{"formula": "reaction Al(CH3)* → Al* + CH3* on Al/Rh-terminated RhAl(110) precovered with 5.9 P per nm²", "case": "1.01 nm² surface supercell", "xc": "r²SCAN+rVV10//rev-vdW-DF2", "remark": "this method puts whole depositions too far uphill; the surface itself rearranges", "energy of reaction with all species adsorbed separately [eV]": 0.10}
{"formula": "CH₃N(CH)CH₃–H bond-breaking step CH₃N(CH₂)CH₃* → CH₃N(CH)CH₃* + H* on Al-terminated D023-ZrAl₃(110)", "xc": "optB88-vdW//rev-vdW-DF2", "remark": "not checked against measurements", "energy of reaction with all species adsorbed separately [eV]": 0.84}